First-principles data

## Ba5Bi2Sb (Pbam)
r²SCAN+rVV10 results
net magnetization: 0.031 T
degree of spin polarisation at the Fermi energy: 27 %

## NbMn2 (#194)
r²SCAN results
d ln M/d ln V: 1.58
B: 113 GPa

## PtZn2Al6 (#71)
r²SCAN results
real part ε1 of the complex permittivity for 633 nm light: 9.3
ε2 at 633 nm: 11

## K2CeBr4Cl2 (#12)
r²SCAN+rVV10 results
effective mass of holes in the b direction: 0.91 mₑ
hole effective mass along the c axis: 1.7 mₑ

## Ta12W (R-3m)
r²SCAN results
g(EF): 0.57 per eV per atom

## pyroxene-type FeGeO3
r²SCAN+U results
average Bader volume per Fe atom: 9.6 Å3
average Bader volume per Ge atom: 7.9 Å3
average Bader volume per O atom: 13.3 Å3

## beta-AgIO3
r²SCAN+rVV10 results
K/G: 2.78
longitudinal wave speed cL: 3.23 km s⁻¹
transverse elastic wave velocity vt: 1.59 km s⁻¹
mean sound speed: 1.79 km s⁻¹
Debye characteristic temperature: 216 K
minimum lattice thermal conductivity κ_min: 0.59 W/(m K)

## LaMg4Ag2 (Cmmm)
r²SCAN results
absorption cross section per unit volume of a small sphere in water from 400 to 700 nm: 19 μm²/μm³
absorption cross section per unit volume of a small sphere in water from 700 to 1350 nm: 4.0 μm²/μm³